DFT results

Compound	Space group	Method	Remark	Result
monoclinic Pb3STeSe	C2/m, #12	GGA-PBEsol	-	VRH shear modulus G 28.23 GPa; E_Hill 71.59 GPa; maximum phonon frequency at Γ (simulation cell) 187.6 cm^-1; ΔE_mix vs. P-3m1 Pb3STe2 and P-3m1 Pb3SSe2 13.07 meV/atom; Poisson's ratio ν_H in the Hill approximation 0.268; polycrystalline P-wave velocity 3.296 km/s
tetragonal In4PAs2Sb	P-42m, #111	PET-OMAD-S (machine-learned potential)	-	VRH shear modulus G 24.32 GPa; E_Hill 63.16 GPa; elastic stiffness coefficient c11 74.25 GPa; elastic stiffness coefficient c12 41.54 GPa; elastic stiffness coefficient c13 41.73 GPa; elastic stiffness coefficient c33 71.83 GPa
hexagonal BaAs	P-6m2, #187	LDA	-	VRH shear modulus G 17.39 GPa; E_Hill 45.35 GPa; elastic stiffness coefficient c11 71.36 GPa; elastic stiffness coefficient c12 44.69 GPa; elastic stiffness coefficient c13 17.59 GPa; elastic stiffness coefficient c33 56.05 GPa
rhombohedral CsCl3	R-3m, #166	MACE-MPA-0 (machine-learned potential)	-	VRH shear modulus G 6.11 GPa; E_Hill 15.57 GPa; elastic stiffness coefficient c11 23.25 GPa; elastic stiffness coefficient c12 10.87 GPa; elastic stiffness coefficient c13 3.25 GPa; elastic stiffness coefficient c33 22.97 GPa
rhombohedral BaSrPdZn	R3m, #160	PET-OMat-S (machine-learned potential)	-	VRH shear modulus G 6.34 GPa; E_Hill 17.73 GPa; elastic stiffness coefficient c11 44.59 GPa; elastic stiffness coefficient c12 21.79 GPa; elastic stiffness coefficient c13 15.88 GPa; elastic stiffness coefficient c33 64.90 GPa
orthorhombic Ru2Ir2Co	Immm, #71	PET-OMat-S (machine-learned potential)	-	VRH shear modulus G 178.7 GPa; E_Hill 441.3 GPa; Poisson's ratio ν_H in the Hill approximation 0.235; polycrystalline P-wave velocity 5.699 km/s; polycrystalline transverse sound velocity 3.356 km/s; θ_D from the mean sound velocity 464.9 K
tetragonal Mg2SSe	I-42d, #122	PET-OMAD-S (machine-learned potential)	-	VRH shear modulus G 14.23 GPa; E_Hill 38.98 GPa; elastic stiffness coefficient c11 60.71 GPa; elastic stiffness coefficient c12 44.78 GPa; elastic stiffness coefficient c13 44.63 GPa; elastic stiffness coefficient c33 59.81 GPa
cubic Na2O	Fm-3m, #225	PET-OMAD-S (machine-learned potential)	-	VRH shear modulus G 29.85 GPa; E_Hill 74.45 GPa; elastic stiffness coefficient c11 105.7 GPa; elastic stiffness coefficient c12 20.82 GPa; elastic stiffness coefficient c44 23.51 GPa; maximum phonon frequency at Γ (simulation cell) 343.3 cm^-1
cubic MgZrCu4	F-43m, #216	EAM (force field)	-	VRH shear modulus G 43.43 GPa; E_Hill 115.1 GPa; elastic stiffness coefficient c11 148.0 GPa; elastic stiffness coefficient c12 90.13 GPa; elastic stiffness coefficient c44 57.04 GPa; Poisson's ratio ν_H in the Hill approximation 0.325
tetragonal RbNaCdSe2	I-4m2, #119	SevenNet-0+D3(BJ) (machine-learned potential)	-	VRH shear modulus G 9.58 GPa; E_Hill 25.21 GPa; elastic stiffness coefficient c11 46.20 GPa; elastic stiffness coefficient c12 15.19 GPa; elastic stiffness coefficient c13 12.89 GPa; elastic stiffness coefficient c33 34.12 GPa
Ba4SiGe3O12	P1	MACE-MPA-0 (machine-learned potential)	-	VRH shear modulus G 24.89 GPa; E_Hill 63.77 GPa; maximum phonon frequency at Γ (simulation cell) 950.5 cm^-1; ΔE_mix vs. P212121 BaSiO3 and P212121 BaGeO3 1.943 meV/atom; Poisson's ratio ν_H in the Hill approximation 0.281; polycrystalline P-wave velocity 4.184 km/s
tetragonal Pd6FeCoAg4	I4/mmm, #139	PET-OMat-S (machine-learned potential)	not the ground state	VRH shear modulus G 44.63 GPa; E_Hill 120.1 GPa; maximum phonon frequency at Γ (simulation cell) 230.3 cm^-1; ΔE_mix vs. P4/mmm Pd3FeAg2 and P4/mmm Pd3CoAg2 -9.451 meV/atom; Poisson's ratio ν_H in the Hill approximation 0.346; polycrystalline P-wave velocity 4.232 km/s